[HSE06] Mg₂YNbO₆ (R3, No. 146), on the lattice of Mg2ScNbO6: theoretical electronic band gap = 5.41 eV
[MACE-MPA-0+D3(BJ) (machine-learned potential)] Cd₂Hg₄SeS₅ (Cm, No. 8): modulus of rigidity (Hill average) = 12.22 GPa, VRH Young's modulus = 34.04 GPa, highest phonon frequency at q = 0 for the cell used in the calculation = 272.6 cm-1, mixing energy relative to CdHg₂S₃ and CdHg₂Se₃ in the Cmc21 structure = 2.122 meV atom⁻¹, Poisson's ratio (Hill) = 0.394, speed of sound (longitudinal, polycrystalline) = 3.237 km/s
[r2SCAN] Ba2HfZrO6 (Fm-3m), -2% biaxial strain in the (001) plane (remark: without LO-TO splitting): highest-frequency Γ mode without LO–TO splitting = 862 cm-1
[PET-OMat-S (machine-learned potential)] CaNiCuSi (P-6m2, No. 187): B0 = 74 GPa
[MEAM (force field)] Co₅Pd (P-3m1, No. 164), at 15 GPa (remark: without LO-TO splitting): highest-frequency Γ mode without LO–TO splitting = 351 cm-1
[r2SCAN] InGa₄N₃As₂ (R3m, No. 160) (remark: without LO-TO splitting): highest-frequency Γ mode without LO–TO splitting = 629 cm-1
[PBEsol] Cd₂Mg₃ZnS₆ (Cm, No. 8): static εr = 8.0
[PET-MAD-S 1.6 (machine-learned potential)] Rb2MgZnF6 (Fm-3m): V/N = 13.6 Å³/atom
[r2SCAN] Cs₂K₃NaH₄F₂ (C2, No. 5), +1% biaxial strain in the (001) plane: a = 6.600 Å, b-axis lattice constant = 13.64 Å, lattice parameter c = 6.480 Å, calculated density = 2.625 g/cc, mean NN distance = 2.567 Å, shortest Na–X distance (X in the first shell) = 2.296 Å
[r²SCAN+D3(BJ)] AlGaNP (P1, No. 1): formation enthalpy = -0.58 eV/atom
[PBEsol] Mg3HgSe4 (R-3m): formation enthalpy = -0.92 eV/atom
[PET-OMat-S (machine-learned potential)] RbSnInBr₄Cl₂ (C2, No. 5), -2.4% biaxial strain in the (001) plane, other dimensions held: elastic strain energy = 5.161 meV atom⁻¹, mean in-plane normal stress in the tension-positive convention = -0.929 GPa
[HSE06] BaRaSe₂ (Pmmm, No. 47), 3 + 3 superlattice: theoretical electronic band gap = 2.93 eV
[PET-OMat-S (machine-learned potential)] SrAg₂GeSi (I4mm, No. 107): elastic stiffness c44 = 41.69 GPa, Poisson's ratio (Hill) = 0.264, speed of sound (longitudinal, polycrystalline) = 4.172 km/s, polycrystalline shear wave velocity = 2.363 km/s, ΘD (elastic) = 282.3 K
[vdW-DF-C09] RbTlSe (R3m, No. 160): V/N = 36.5 Å³/atom
[MACE-MPA-0 (machine-learned potential)] Pb₂CdSnSe₄ (R3m, No. 160), +0.8% uniaxial strain along [0001] (remark: without LO-TO splitting): highest-frequency Γ mode without LO–TO splitting = 165 cm-1
[rVV10] AsNS2F6 (C2/m), at 0.5 GPa (remark: without LO-TO splitting): highest-frequency Γ mode without LO–TO splitting = 1471 cm-1
[r²SCAN+rVV10] CdPbF6 (R-3): formation enthalpy = -2.27 eV/atom
[HSE06] CsNaHgTe₂ (I-4m2, No. 119) (remark: without LO-TO splitting): highest-frequency Γ mode without LO–TO splitting = 199 cm-1
[HSE06] Lu₂Y₂GaN₅ (R-3m, No. 166): elastic stiffness c13 = 89.21 GPa, elastic stiffness c33 = 371.7 GPa, elastic stiffness c44 = 93.97 GPa, Poisson's ratio (Hill) = 0.302, speed of sound (longitudinal, polycrystalline) = 5.902 km/s, polycrystalline shear wave velocity = 3.141 km/s
[HSE06] HfAgZn2 (F-43m): theoretical electronic band gap = 0.00 eV
[r²SCAN-L] Ga₄AlSb₅ (Imm2, No. 44): V/N = 29.1 Å³/atom
[PBEsol] YAgSe₂ (P2/m, No. 10), on the lattice of YAgS2: theoretical minimum direct band gap = 1.349 eV
[PBEsol] Cd₂SnPbPBi₃ (P1, No. 1), on the lattice of Cd2SnPbPSb3 (remark: doubtful: the cells may differ in a second way, such as a distortion that only some of them made, so their differences needn't come from the stated change): average DOS within approximately ±0.2 eV of the Fermi level = 0.173 states/eV per atom